When a Bi substitutional on Te (BiTe) (site 3 of 3) in ordered HfNbS$_{2.5}$Te$_{1.5}$ (space group Pm) (1 in 6) is calculated with HISS (remark: doubtful: the average over energy may be far from the value at the Fermi level itself, and can even change the other way), the D(E) averaged from about 0.4 eV below to about 0.4 eV above E$_F$ is 0.359 states/eV per atom.
When a Sn substitutional on Ga (SnGa) in Co$_2$Ga$_2$Ge (space group P-3m1) (1 in 12) is calculated with HISS, the D(E) averaged from about 0.4 eV below to about 0.4 eV above E$_F$ is 0.378 states/eV per atom.
When Nb$_4$NiGa (space group P4/mcc) is calculated with PBEsol, the D(E) averaged from about 0.4 eV below to about 0.4 eV above E$_F$ is 0.850 states/eV per atom.
When D022 WNi$_3$ is calculated with PBEsol, the D(E) averaged from about 0.4 eV below to about 0.4 eV above E$_F$ is 0.676 states/eV per atom.